First-principles data

1. CsHgScSe3 (Cmcm): r2SCAN with spin–orbit coupling spin splitting of the valence band 0.00 meV, valence-band spin-splitting coefficient α 0.00 eV Å, spin splitting ΔCB 0.00 meV, spin-splitting parameter α of the conduction band 0.00 eV Å
2. C12H10Cl2NNaO5 (P-1): r2SCAN+rVV10 shifted to the HSE06 gap refractive index at 589 nm in a direction 43° from the b axis 1.55, 589 nm refractive index along an indicatrix axis inclined at 42° to a 1.91, n at 589 nm along the indicatrix axis 3° from the crystallographic c axis 2.25
3. Tl2HgI8 (C2/m): r2SCAN+rVV10 calculated spin-orbit-corrected direct band-gap energy 0.73 eV
4. Rb3BaMg2F9 (P-3m1): r2SCAN average QTAIM atomic volume of Rb 24.6 Å^3, average QTAIM atomic volume of Ba 24.2 Å^3, average QTAIM atomic volume of Mg 4.6 Å^3, average QTAIM atomic volume of F 15.7 Å^3